formula & space group & functional & mixing energy relative to Al4NP2Sb and Al4NP2As in the Pmm2 structure [meV/atom] \\
\hline
Al8N2P4SbAs & Fmm2, no. 42 & GGA-PBEsol & 4.992 \\